DFT results

| Formula | Space group | Method | Remark | Energy of mixing from AgAsO3 and AgNbO3 in the R-3c structure [meV/atom] |
|---|---|---|---|---|
| Ag2NbAsO6 | R32, rhombohedral | RPBE | doubtful: it includes the strain energy of another functional's geometry | 18.30 |